DFT results

According to CHGNet 0.3.0 (machine-learned potential), the (11-20) surface plane of w-BN (P63mc, #186) (slab thickness = 10.2 Å) has a surface energy γ of 1.2 J/m2. According to PBEsol, AlIn5As6 (Cm, #8) has a formation energy of -0.2 eV/atom. According to LDA, a neutral Ge-on-Sn antisite defect in ordered ZnSn0.5Ge0.5O3 (R3, #146) (supercell size: 40 atoms, reference: pure elements) has a defect formation energy of -0.3 eV. At the r²SCAN level, the (010) surface of SnGe5 (Imm2) (18.5 Å film, hydrogen-capped) shows an electron affinity χ of 3.9 eV. According to PBEsol, the (11-20) surface plane of NiCu (P-6m2, #187) (slab thickness = 3.7 Å) has an electron work function of 4.6 eV. At the PBEsol level, WHfO4 (Pmmm, #47) shows an electronic density of states near the Fermi level (within about 0.4 eV) of 0.489 states/eV per atom. According to HSE06@PBE, a sheet of Sn2SSe (Pmc21) (1 layer) has a calculated VBM–CBM gap of 1.7 eV. At the PBE+D3(BJ) level, Se substituting for Br in CuBrI (P-4m2) (1 in 8) (remark: doubtful) shows a unit-cell edge length c of 11.47 Å.